Computed values

Formula	Space group	System	Functional	Remark	Formation energy [eV]
Ge<sub>3</sub>Si<sub>6</sub>C	Imm2	neutral Si monovacancy (site 4 of 6), 50-atom cell, from the pure elements	AM05	doubtful: it includes the strain energy of another functional's geometry	1.63